According to r²SCAN, Cu₂Pt₂SrSi₄ (space group P4₂mc, No. 105) (spin-restricted) has a theoretical VBM–CBM gap of 0.00 eV.
According to r²SCAN, lanthanum nickel manganite (space group Pmma, No. 51) has a theoretical VBM–CBM gap of 0.60 eV. Experimentally, La2NiMnO6 (phase not stated) has a band gap of 1.08 eV (direct).
According to r²SCAN, InPt₂ScLu (space group Imm2, No. 44) has a theoretical VBM–CBM gap of 0.00 eV.
At the DD-RSH-CAM with spin-orbit coupling level, TiAl₃ZnN₅ (space group R3m, No. 160) shows a theoretical VBM–CBM gap of 2.93 eV.
At the r²SCAN level, Rh₂MnMg (space group Fm3̄m, No. 225) shows a theoretical VBM–CBM gap of 0.00 eV.
At the r²SCAN level, β-disodium disulfide shows a theoretical VBM–CBM gap of 1.60 eV.
At the PBE level, CuNiLiAs (space group P4/nmm, No. 129) shows a theoretical VBM–CBM gap of 0.00 eV.
According to r2SCAN+D4, SbAsClF₇ (space group P1̄, No. 2) has a theoretical VBM–CBM gap of 4.31 eV.
According to r²SCAN, LuRu2 (space group Fd-3m) has a theoretical VBM–CBM gap of 0.00 eV. Experimentally, LuRu2 (C14, P63/mmc) has a band gap of 0 eV (a metal, no gap).
At the r²SCAN level, zinc metasilicate (space group Cmme, No. 67) shows a theoretical VBM–CBM gap of 4.04 eV.
According to HSE06, AuLiI₂ (space group P3₂21, No. 154) has a theoretical VBM–CBM gap of 3.78 eV.
According to HSE06, cubic CaZrF6 (space group Fm-3m) has a theoretical VBM–CBM gap of 9.32 eV.